[ωB97M-V/C-PCM//B3LYP-D4] the aqueous cleavage of the Si-Si bond of SiF3-SiH3 (a cluster model of silicon) by OH⁻, 3 further explicit waters, etchant at 1 mol/L, associative path (remark: this method missed its lab check): effective activation Gibbs energy at 25 °C (maximum rise above the lowest preceding minimum, reactants included) = 67.6 kJ mol⁻¹, lg(k/s⁻¹) per bond from Eyring theory at 25 °C and c(etchant) = 1 mol/L = 1.0
[HSE06-D3(BJ)//r2SCAN+rVV10] β-Si3N4(0001) surface with 6.0 NH2 groups and 6.0 NH groups per nm², etch step (*N)2(*NH)SiCl + H2O(g) → (*N)2SiCl(OH)···*NH2 (H2O adding across the Si-N back bond (to *NH)), 1.50 nm² cell: calculated electronic gap of the starting thin slab model, counting surface states = 4.36 eV, vacuum-referenced highest occupied eigenvalue of the slab prior to the step = -5.13 eV, slab conduction band minimum (CBM) including surface states, relative to vacuum, before reaction = -0.77 eV, calculated electronic gap of the thin slab model at the TS geometry, counting surface states = 4.56 eV
[r2SCAN+rVV10] (0001)-oriented α-phase Al2O3 (initially adsorbate-free) with 2 Cl substituted per O removed, at 0.7 O removed per nm², 1.37 nm² cell (remark: from a provisional projection): pre-modification mean ICOHP of the back bonds to O that survive, at surface Al that becomes bonded to 1 added Cl = -6.94 eV, back-bond strength as mean ICOHP after modification, intact Al–O bonds of surface Al bonded to 1 added Cl = -5.85 eV
[one-shot HSE06 on r2SCAN+rVV10 orbitals and geometries] slab model of the orthorhombic Pca21 HfO2 (111) surface (free-standing, 5 cation layers), polar axis c, with 1 × (OH⁻ added on the positive face and H⁺ added on the negative face) per 45 Å² cell (remark: this method missed its lab check; sensitive to the arrangement of H; the k-mesh can miss a band edge): bulk-referenced ionization potential of the positively polarized surface = 7.76 eV, ionization energy (IE) from the bulk VBM at the face with negative polarization charge = 7.27 eV